First-principles data

r2SCAN+rVV10 run on GaN, layered hexagonal, buckling suppressed by constraint, In dopant on 8.33% of cation sites, stress-free, one quasi-random Ga44In4N48 cell (remark: not checked against measurements) finished: cell parameter a = 3.334 angstrom, c = 4.742 angstrom
hybrid DFT (HSE06) run on wurtzite Al0.67Sc0.33N with Gd on 12.5% of the cation sites, stress-free, one quasi-random Al26Sc16Gd6N48 cell (remark: not checked against measurements) finished: cell parameter a = 3.369 angstrom, c = 5.045 angstrom